We ran G0W0@r²SCAN on MgTi4N5 (I4/m, tetragonal) (start: r²SCAN) and found that its hot-electron lifetime at 2 eV (G0W0) is 2.94 fs, its λ_IMFP of electrons at an energy of 2 eV (G0W0) is 0.5 nm, its hot-hole lifetime at 2 eV (G0W0) is 6.9 fs, its G0W0 hole inelastic mean free path at 2 eV is 3.3 nm and its λ_IMFP of electrons at an energy of 5 eV (G0W0) is 0.3 nm.